rev-vdW-DF2//r2SCAN+rVV10 run on dried non-crystalline SiO2 featuring exposed, strained Si sites and free OH groups at an areal density of 1.4 nm⁻², (dimethylamino)trimethylsilane adsorbed, supercell area of 1.45 nm² (remark: not checked against measurements; one patch of a glass that a learned potential made; the slab has a lower form) finished: E_ads of the molecule (negative = bound) = -1.71 eV
PBE0-D3(BJ) run on gas-phase reaction [SnCl2]2 → 2 SnCl2 finished: dissociation enthalpy ΔH at 298 K = 109.7 kJ/mol, ΔS_rxn at 298 K and 1 bar = 167 J/(mol K)
r2SCAN ΔSCF run on HfSiO4 (space group I4_1/amd, #141), H–H defect pair (H_i–H_i), charge 0, atom: O with 1 Si at 1.63 Å and 2 Hf at 2.14 to 2.24 Å, 2.2 Å from the defect (remark: such values missed their lab check) finished: EB(O 1s) − EB(O 1s, perfect crystal) = 0.14 eV, initial-state term of ΔEB(O 1s) (defective minus perfect crystal) = 0.18 eV, screening contribution to the O 1s binding-energy shift with respect to the pristine crystal = -0.04 eV
r2SCAN-D4//ωB97X-D3(BJ) run on the gas-phase dissociative electron attachment e⁻ + MoOFCl → MoOF⁻ + Cl (remark: not checked against measurements) finished: minimum energy thermochemically required for the reaction at 0 K = 3.31 eV
HSE06 on r2SCAN geometries run on amorphous InGaZnO4, O atom (bonded to 2 In and 1 Ga; to 2 In and 2 Ga without the defect; 2.08 Å from the defect) at interstitial H (charge -1; as a hydroxyl; nearest metals Ga at 2.5 Å, Ga at 2.7 Å, In at 2.7 Å, Zn at 2.7 Å and Ga at 2.8 Å) (remark: such values missed their lab check; a learned potential made the glass; it may ionize in a larger cell; metals trap two of the electrons, and in HSE06 such forms are almost never as stable as charge +1; includes a lasting rearrangement of the glass) finished: C_Q(¹⁷O) = -4.50 MHz
r2SCAN+rVV10 run on t-HfO2 (112) slab in vacuum (P42/nmc, 8 cation layers), indexed with a = 3.6 Å, b = 3.6 Å, c = 5.2 Å, 3 × (O → 2 F) per 36 Å² surface cell on each side (remark: not checked against measurements; the film left that phase as it relaxed, and what it became depends on the search; rough) finished: triplet–singlet energy difference (positive when the singlet is lower) = 5.6 eV
LC-ωPBE run on unsaturated bond on Si coordinated by two Si atoms and one O atom close to where the HfO2/SiO2 film meets the Si(001) surface (model 2), 0.5 Å into the Si from interface 1, the upper (001) face of Si against SiO2, total charge 0, reaction: Si• + H2 → Si-H + H (remark: one path at one site in one model; the released atom ends up bonded, not free; the same calculation in HSE06 missed its lab check) finished: forward activation energy = 1.16 eV, activation energy for the reverse reaction, Ea,r = 2.26 eV, reaction energy = -1.10 eV
harmonic transition-state theory on RPBE//rev-vdW-DF2 run on the reaction P2* → 2 P* on Al/Rh-terminated RhAl(110) (remark: an adsorbate's atoms are at most weakly bonded to each other) finished: log10 kf(200 °C) in s⁻¹ = 3.5, log10 kf(300 °C) in s⁻¹ = 5.1, log10 kf(400 °C) in s⁻¹ = 6.2
r2SCAN + T-matrix and Boltzmann transport run on cubic diamond (C), S on a lattice site (S_C), defect charge +1, spin moment 1 μB, phonon-electron scattering not included (remark: this method missed its lab check on dopants that give free carriers; leaves out scattering by the defect's spin or reorientation; rough, as it's largely extrapolated to long waves) finished: lattice thermal conductivity (LTC) with 1 × 10^21 defects/cm^3 at T = 300 K = 202 W/m-K
LDA run on wurtzite AlN with Sc on 27.1% of the cation sites, (0001) film at 0% biaxial strain, one quasi-random Al35Sc13N48 cell, uniform polarization reversal through the layered hexagonal structure (remark: not checked against measurements) finished: polarization switching barrier = 226.5 meV per formula unit, energy difference between the reversed and initial states at fixed dopant positions = 2.7 meV per formula unit
a collision-limit estimate on r2SCAN-D4//PBE0-D3(BJ) run on the gas-phase reaction La(NMe2)3 → La(NMe2)2 + NMe2 (remark: not checked against measurements) finished: log10 of the upper limit to the high-pressure-limit rate constant (s⁻¹) at 200 °C = -14.5, log10 of the upper limit to the high-pressure-limit rate constant (s⁻¹) at 300 °C = -8.5, log10 of the upper limit to the high-pressure-limit rate constant (s⁻¹) at 400 °C = -4.3
rev-vdW-DF2 run on one Ga atom on a perfect, vacancy-free 1H-NbS2 ML sheet (freestanding), in its adsorbed configuration finished: Bader partial charge of gallium = 0.64 e, atomic moment of gallium by Hirshfeld analysis = 0.00 μ_B, total magnetization = 0 μ_B, shortest Ga-S distance = 2.69 Å, shortest Ga-Nb distance = 3.47 Å
r2SCAN+rVV10 run on clean (0001) facet of Ru, H2O adsorbed on a full inhibitor layer of butylamine (bound by BuNH2 → C4H10N* + ½ H2; 2.5 per nm²), supercell area of 1.57 nm² (remark: this method missed its lab check on layers' densities and losses) finished: E_ads of the molecule (negative = bound) = -0.66 eV
rev-vdW-DF2 run on the reaction (Cp)* → cyclo[CCHCHCHCH]* + H* on Al/Sc-terminated Al3Sc(111) (remark: this method missed its lab check) finished: activation barrier relative to the adsorbed reactant = 1.62 eV
RPBE//rev-vdW-DF2 run on cyclo[C(CHCH3)CHCHCHCH]* + O* → cyclo[C(CHCH2)CHCHCHCH]* + OH* on Co(0001) finished: activation energy Ea (reference: reactants adsorbed separately) = 1.27 eV
transition-state theory with Eckart tunneling on PW6B95-D3(BJ)//ωB97X-D3(BJ) run on the gas-phase insertion SiH3CH3 + SiH2 → CH3SiH2SiH3 (remark: the same calculation in ωB97M-V missed its lab check on rates; in ωB97M-V at 300 °C it's limited by collisions, so only an upper bound; overstated, as the saddle lies below the reactants; may be far slower at low pressure) finished: log10 of the high-pressure-limit rate constant (cm³ molecule⁻¹ s⁻¹) at 100 °C = -9.3, log10 of the high-pressure-limit rate constant (cm³ molecule⁻¹ s⁻¹) at 200 °C = -9.2, log10 of the high-pressure-limit rate constant (cm³ molecule⁻¹ s⁻¹) at 300 °C = -9.2, log10 of the high-pressure-limit rate constant (cm³ molecule⁻¹ s⁻¹) at 400 °C = -9.2
rev-vdW-DF2 on r2SCAN+rVV10 geometries run on Cu single atom + 2 V_S (adjacent, both top layer) in free-standing 1H-MoS2 monolayer (remark: the same calculation in r2SCAN+rVV10 missed its lab check) finished: E_sheet + E_free atom − E_sheet+atom at the most stable site = 2.94 eV, penetration transition-state energy vs. free atom = 0.86 eV, energy of the lowest-energy site referenced to the adatom on the pristine sheet = -1.59 eV, ETS for penetration vs. adatom on the pristine sheet = 2.22 eV
r2SCAN on r2SCAN+rVV10 geometries run on β-Si3N4 (0001) facet functionalized with NH2 at 6.0/nm² and NH at 6.0/nm², W atom (in C6O6W; bonded to 6 C) of reacted W(CO)6 (turned into C6H2NO6W (with NH2 from the slab, on Si)), 0.67 nm⁻² coverage (remark: other products may be lower) finished: atoms-in-molecules (AIM) charge on W in the ground state = 1.57 e, q_Bader(W) with the core hole (hole charge included) = 1.29 e, adsorbate Bader electron gain in the core-hole state (overstates charge transfer) = 0.13
r2SCAN run on a-In–Ga–Zn–O with cation ratio In:Ga:Zn = 5:1:6, Ga atom (bonded to 4 O; 2.68 Å from the defect) at interstitial H (charge -1; as a hydroxyl; nearest metals Zn at 2.5 Å, In at 2.6 Å, In at 2.6 Å, Ga at 2.7 Å and Zn at 2.9 Å) (remark: such values missed their lab check; a learned potential made the glass; it may ionize in a larger cell; metals trap two of the electrons, and in HSE06 such forms are almost never as stable as charge +1) finished: ⁷¹Ga quadrupolar coupling constant C_Q = 16.7 MHz, quadrupole asymmetry parameter η = 0.49
r2SCAN+rVV10 run on NH3 adsorbed on Ge(111), with one H on each top Ge atom, coverage 0.80 per nm², intact finished: surface preparation energy (distortion to the adsorption geometry) = 0.04 eV, ΔE_def of the adsorbate = 0.00 eV, adsorbate-slab interaction energy, excluding deformation energies = -0.20 eV, nonlocal dispersion contribution to the adsorption energy = -0.10 eV, zero-point vibrational energy difference upon adsorption = 0.05 eV, top harmonic vibrational wavenumber of the adsorbate = 3575 cm^-1
HSE06 run on wurtzite ZnO co-doped with Na (4.17% of cation sites) and Al (4.17% of cation sites), stress-free, Zn44Na2Al2O48 SQS supercell, one configuration (remark: this method missed its lab check) finished: computed bandgap energy (counting any defect levels) = 2.56 eV
transition-state theory with Eckart tunneling on PBE0-D3(BJ)//ωB97X-D3(BJ) run on gas-phase reaction Hf(CH3O)(MeCp)2(CH3) + Si(NH2)4 → Hf(NHSi(NH2)3)(CH3O)(MeCp)2 + CH4, second reactant: a molecular model of an amino group; surface modeled: silicon nitride (remark: not checked against measurements) finished: log10 of the high-pressure-limit rate constant (cm³ molecule⁻¹ s⁻¹) at 100 °C = -26.1, log10 of the high-pressure-limit rate constant (cm³ molecule⁻¹ s⁻¹) at 200 °C = -24.1, log10 of the high-pressure-limit rate constant (cm³ molecule⁻¹ s⁻¹) at 300 °C = -22.8, log10 of the high-pressure-limit rate constant (cm³ molecule⁻¹ s⁻¹) at 400 °C = -21.8
r2SCAN-D4//ωB97X-D3(BJ) run on the gas-phase ligand exchange Si(CH3)3(N(CH3)2) + AlH3 → SiH(CH3)2(N(CH3)2) + AlH2(CH3) (remark: not checked against measurements) finished: reaction enthalpy ΔHr (298 K) = 0.8 kJ/mol
ωB97X-D3(BJ) run on the transition state of the gas-phase reaction WCl5 + HOSiH2OSiH2OH → W(OSiH2OSiH2OH)Cl4 + HCl, doublet path; path: proton relay through the neighboring OH; second reactant: a molecular model of a pair of neighbouring silanols; surface modeled: silica finished: incipient W–O bond distance = 1.95 Å, Mayer bond order of the forming W-O bond = 0.81, incipient H–Cl bond distance = 1.85 Å, Mayer bond order of the forming H-Cl bond = 0.27, incipient H–O bond distance = 1.01 Å, Mayer bond order of the forming H-O bond = 0.83